First-principles data

compound & symmetry & case & method & remark & result \\
\hline
Sr$_2$Cu$_3$O$_5$ & Cmmm & - & BLYP & doubtful: it includes the strain energy of another functional's geometry & formation energy -1.63 eV per atom \\
Ti$_3$Cu$_2$(110) & I4/mmm & 8.7 Å thick film & HSE06 hybrid DFT & - & calculated band gap 0.00 eV \\
PtPdSi$_4$(11$\bar{2}$0) & R$\bar{3}$m & 8.2 Å thick film & HSE06 hybrid DFT & doubtful: it includes the strain energy of another functional's geometry & surface energy 0.89 J/m² \\
RbAlPH(11$\bar{2}$0) & P6$_3$mc & 4.0 Å thick film & WC & - & electron affinity 0.98 eV \\